First-principles data

diamond cubic silicon in Fd-3m, cubic, Au at an interstitial site, charge +1, atom: Si with 4 Si at 2.32 to 2.57 Å and 1 Au at 2.45 Å, 2.4 Å from the defect
functional: r²SCAN ΔSCF
remark: such values missed their lab check; one k-point can split like atoms by about 0.3 eV; the frozen core may make Si's shifts 10 to 20% too large
Si 2p core-level shift (CLS) referenced to the ideal bulk crystal: 0.60 eV
initial-state Si 2p binding-energy shift with respect to the pristine crystal: 0.72 eV
core-hole screening component of the silicon 2p XPS chemical shift vs. the defect-free crystal: -0.12 eV

β-Si3N4(0001) with 6.0 NH2 and 6.0 NH per nm², C atom (in C3H12HfN3; bonded to 3 H and C) of the adsorbed product of the step N-Hf(NH2)(NEtMe)2* + NH3 → N-Hf(NH2)2(NEtMe)* + HNEtMe (earlier: Hf(NEtMe)4 binds at N-H and loses NEtMe as HNEtMe, then NH3 replaces the grafted group's NEtMe with NH2, releasing HNEtMe), coverage 0.67 per nm²
functional: r²SCAN on r²SCAN+rVV10 geometries
remark: the product may have lower forms
Bader effective charge of carbon in the ground state: -0.03 e
Bader charge of C with the core hole (hole charge included): -1.15 e
core-hole-induced increase in the adsorbate's Bader electron count (overestimates CT): 0.09

non-crystalline In–Ga–Zn oxide with [In]:[Ga]:[Zn] = 2:3:1, O atom (bonded to 3 Ga at 1.84 to 2.11 Å), quenched, defect-free, sample ID 1
functional: HSE06 on r²SCAN geometries
remark: such values missed their lab check; a learned potential made the glass
¹⁷O QCC (C_Q): 4.51 MHz

MoP in P-6m2, free-standing 1.21 nm diameter [2-1-10] nanowire, 26 atoms per repeat, as Mo13P13
functional: r²SCAN
remark: magnetic here, unlike the bulk, perhaps spuriously; functionals differ widely on its moments
density of states at the Fermi level: 0.533 states/(eV atom)

wurtzite aluminum nitride in P63mc, hexagonal, pair made of a B-on-Al substitution and a Mg-on-Al substitution, most stable configuration of each charge state
functional: DD-r²SCAN
remark: not checked against measurements
minimum principal component of the elastic dipole tensor, charge state +1, Fermi level at the valence band maximum (positive for expansion): -3.3 eV
median eigenvalue of P_ij for q = +1 and E_F = E_v (positive = lattice expansion): 2.7 eV
highest elastic dipole principal value for the defect with charge +1, Fermi level at the top of the valence band (expansion positive): 7.5 eV

Ba-doped rock-salt MgO (1 Ba replacing Mg in 16 formula units), stress-free, space group Im-3m, pseudocubic axes a ≤ b ≤ c
functional: r²SCAN+rVV10
remark: not checked against measurements
unit cell parameter a: 4.315 Å
cell length b: 4.315 Å
c: 4.315 Å
V/f.u.: 20.08 Å3

attack of two HF molecules in water that cleaves the Zr–O bond of Zr(OH)3-OZr(OH)3 (a molecular model of ZrO2), microsolvated by 3 additional H2O, c(preassociated etchant) = 1 mol/L, entering ligand first adds to the metal center
functional: PBE0-D3(BJ)/SMD//B3LYP-D4
remark: this method missed its lab check; includes the metal's uptake of water; the metal may hold too few waters; forms with a further bridge, which can be much lower, were left out
IM3 free energy (ΔG) measured from the separate reactants at 25 °C with a new group other than water attached to the metal before bond cleavage: -107.5 kJ/mol
G(TS4) − G(separated reactants) for Zr-O cleavage at 25 °C: -103.5 kJ/mol
Gibbs energy ΔG of the post-reactive complex relative to the reactants at infinite separation (25 °C): -110.9 kJ/mol

orthorhombic lead zirconate, Y-on-Pb substitution, site 4h, CN = 8 (O), ⟨d⟩ = 2.73 Å, elemental chemical-potential references
functional: r²SCAN with HSE06 band edges
remark: not checked against measurements
defect formation enthalpy with the Fermi energy at midgap: -5.76 eV
thermodynamically stable charge state at E_F = E_VBM + E_g/2: 1 e

an isolated pair of neutral H and Ag atoms, lowest electronic state found
functional: scalar-relativistic r²SCAN
energy of the highest occupied orbital at an internuclear distance of 0.6 Å: -5.81 eV
energy of the highest occupied orbital at an internuclear distance of 0.7 Å: -5.83 eV
energy of the highest occupied orbital at an internuclear distance of 0.8 Å: -5.86 eV
energy of the highest occupied orbital at an internuclear distance of 0.9 Å: -5.87 eV
energy of the highest occupied orbital at an internuclear distance of 1 Å: -5.88 eV
energy of the highest occupied orbital at an internuclear distance of 1.1 Å: -5.89 eV

SiH2 on the Si/Ti-terminated C54 TiSi2(131) surface (a < b < c setting)
functional: optB88-vdW//rev-vdW-DF2
remark: the same calculation in rev-vdW-DF2 missed its lab check
reaction energy of formation from gaseous SiH4 and gaseous H2: -1.14 eV

surface decomposition of MoBr3* to MoBr2* + Br* on the Si termination of tetragonal-phase MoSi2(112)
functional: optB88-vdW//rev-vdW-DF2
remark: the same calculation in rev-vdW-DF2 missed its lab check
E_a from the adsorbed reactant: 0.07 eV

Gd-substituted Al0.67Sc0.33N in the layered hexagonal phase, kept flat, with Gd at 12.5% cation-site occupancy, σ = 0, single SQS configuration, Al26Sc16Gd6N48
functional: r²SCAN+rVV10
Bader charge of Al (average): 2.50 e
Bader charge of Sc (average): 1.88 e
Bader charge of Gd (average): 1.85 e
Bader charge of N (average): -2.21 e